We ran GGA-PBE on LiAgP₂S₆ in C2 (-0.5% biaxial strain in the (010) plane) (remark: doubtful) and found that its m_h* (harmonic average over directions) is 1.007 mₑ.